Computed values

Crystal; Symmetry; Theory; Result
KV2O4(SeO3); #62; HSE06 hybrid DFT; calculated least direct gap 3.43 eV
C5H4N2O5Pb; #14; r2SCAN+rVV10; "electrons per atom (filled shells, Pb 6s) 1.9; band centre from the valence band top (filled shells, Pb 6s) -5.18 eV; electrons per atom (filled shells, Pb 6p) 0.9; band centre from the valence band top (filled shells, Pb 6p) -3.72 eV; electrons per atom (filled shells, C 2p) 2.2; band centre from the valence band top (filled shells, C 2p) -5.89 eV"
VNiCuZn; P4mm; r2SCAN meta-GGA; "plasma frequency 4.06 eV; rms Fermi velocity 3.52 ×10⁵ m/s; resistivity times mean free path 11.6 ×10⁻¹⁶ Ω m²; lowest plasma frequency 3.63 eV; highest plasma frequency 4.26 eV; resistivity times mean free path along best axis 11.1 ×10⁻¹⁶ Ω m²"
Tl3Cu2PdF9; #164; r2SCAN meta-GGA; "sizes of spin moments (with spin-orbit coupling, Cu) 0.67 μB; sizes of spin moments (with spin-orbit coupling, Pd) 1.23 μB"